Computed values

According to Boltzmann equation in PET-MAD, on a structure that the potential relaxed and DFT didn't, Be₁₄SnTe₁₆ in #111 (temperature: 300) has a coherence (tunnelling) conductivity normalised to total κL at room temperature (BTE, MLIP force constants) of 1.00 %, a fraction of the scattering of heat-carrying phonons arising from four-phonon (4ph) processes at room temperature in a Boltzmann transport calculation with a machine learning interatomic potential (MLIP) of 9.0 %, a phonon mean free path at 50% cumulative lattice thermal conductivity at room temperature (BTE, machine-learning potential) of 112.2 nm, a MLIP lattice thermal conductivity in the a direction at room temperature from the phonon BTE of 18.61 W/mK, a BTE-calculated LTC along the b axis at room temperature using a machine-learning force field (MLFF) of 18.61 W/mK and a κL along c at room temperature (MLIP-BTE) of 9.94 W/mK. According to DFT-r2SCAN, stillwellite-type LaGeBO₅ in #144 has an a-axis lattice thermal conductivity at room temperature (r2SCAN, phonon BTE) of 2.66 W/mK, a κ_lat,b (300 K, BTE, r2SCAN) of 2.66 W/mK, a κL,c(300 K) from DFT (r2SCAN) + phonon BTE of 4.83 W/mK, a MFP below which phonons contribute 50% of κ_lat at room temperature (r²SCAN, BTE) of 31.0 nm, an isotope-pure κph at room temperature, averaged over directions (BTE, r2SCAN) of 3.42 W/mK and a four-phonon scattering rate of heat-carrying phonons normalized to their total rate at room temperature (Boltzmann equation, r2SCAN functional) of 8.8 %. At the r2SCAN+rVV10 level, a (112) slab of MnRhZr₂Te₂ in #115 (spin polarisation off) shows a surface formation energy of 1.62 J/m2. At the r2SCAN+rVV10 level, Cs₃Rb₆Tl₃Re₁₂Te₂₉Se in #146 shows an atomic volume of 36.0 Å^3/atom. According to perturbation theory (r2SCAN), HgP₂ in #33 (temperature: 600, bands: hse06, carriers: holes, doping: 19) has a high-frequency dielectric constant used as input to AMSET of 11.6. According to derived from AMSET without the carriers' screening of phonons (r2SCAN's bands fitted to HSE06's, with spin-orbit coupling), and from the phonons' Boltzmann equation (r2SCAN+rVV10), ordered HgAs₀.₇₅P₁.₂₅ in #1 has a maximum p-type thermoelectric figure of merit at 600 K (κL scaled from 300 K) of 0.61. At the DFT-r2SCAN level, YNiH₃ in #63 shows a calculated band gap of 0.00 eV. At the DFT-r2SCAN level, a (101̄7) slab of SrNi₂Ge in #166 (spin polarisation off) shows an E_vac − EF of 2.74 eV. At the DFT-HSE06 level, wolframite-type ScTaO₄ shows a calculated smallest direct gap of 5.83 eV. According to DFT-HSE06, FeTe in #119 has a calculated band gap of 2.19 eV. According to DFT-r2SCAN, Rh3B2 in R-3c has a theoretical density of 9.62 g/cm3, an energy relative to competing phases of 42 meV/atom, an E_coh of 6.07 eV per atom and a Fermi-level density of states of 0.39 per eV per atom. According to DFT-HSE06, Ta2Pt2InGa in P-4m2 has a calculated band gap of 1.49 eV. At the at 0 K, r2SCAN+rVV10 level, SrCa3Sb4S8F4 in P1 shows a max. clamped EO coefficient rij of 30.74 pm/V, a maximum n³r (clamped) of 825.3 pm/V and a constant-strain n³r normalised by the permittivity along the field for the most favourable direction of 42.30 pm/V. According to r2SCAN+rVV10, LiTlSe in #156 has a total magnetic moment per atom of 0.00 μB/atom. At the PBEsol, with HSE06's band energies level, Bi₂OSe₂ in #129 (carriers: holes) shows an acoustic-phonon share of the inverse hole mobility 1/μh (nearest 5%) of 5 % and a hole density-of-states effective mass (HSE06 bands) of 1.35 m_e. At the DFT-r2SCAN level, Sr₃LaCu₂Al₂O₁₀ in #4 shows an atomic volume of 13.1 Å^3/atom.